| Crystal | Case | Theory | Remark | Result |
|---|---|---|---|---|
| methylated amorphous SiO2 with 2.8 Si-CH3/nm² and 1.4 OH/nm² (model of SiOCH) | reaction Ru(chd)(CO)3 → Ru(chd)(CO)2* + CO (Ru(chd)(CO)3 = tricarbonyl(1,3-cyclohexadiene)ruthenium), in-plane cell area 1.45 nm² | r2SCAN+rVV10 | one patch of a glass that a learned potential made; the slab may have a lower form | Bader charge of the reacting O atom at the transition state -1.46 e; Bader charge of the reacting Ru atom at the transition state 0.82 e; Bader charge of the reacting C atom at the transition state 1.03 e |
| OH-terminated amorphous Al2O3 (7.2 OH nm⁻²) | reaction O-H* + Mo(MeCp)(CO)2(NO) → O-Mo(CO)2(NO)* + MeCpH (Mo(MeCp)(CO)2(NO) = dicarbonyl(methylcyclopentadienyl)(nitrosyl)molybdenum) at a full inhibitor layer of acetylacetone (enol) (bound by Hacac + OH* → C5H7O2* + H2O; 3.6 per nm²), less one molecule per cell,, in-plane cell area 1.11 nm² | r2SCAN+rVV10 | one patch of a glass that a learned potential made; the slab has a lower form | Bader charge of the reacting O atom at the transition state -1.35 e; Bader charge of the reacting H atom at the transition state 0.39 e; Bader charge of the reacting Mo atom at the transition state 1.76 e; Bader charge of the reacting C atom at the transition state -0.20 e |
| OH-terminated amorphous HfO2 (6.7 OH nm⁻²) | reaction O-H* + PH3 → O-PH2* + H2, in-plane cell area 1.19 nm² | r2SCAN+rVV10 | one patch of a glass that a learned potential made | Bader charge of the reacting O atom at the transition state -1.37 e; Bader charge of the reacting P atom at the transition state 1.69 e |